formula	symmetry	system	functional	D(E) averaged from about 0.4 eV below to about 0.4 eV above EF [states/eV per atom]
SrMgZn2Ge2	P-3m1, no. 164	-	r2SCAN meta-GGA	0.129
NbAu2	P6/mmm	-	GAM	0.402
Ba4Mg3	I4/mmm, no. 139	Sr_Ba center (4-fold site), substitution level 1/20	GGA-PBEsol	1.026
Sr2Ir2CuSi3	Amm2, no. 38	Si_Cu^0 center, cell size N_atoms = 32	r2SCAN meta-GGA	0.348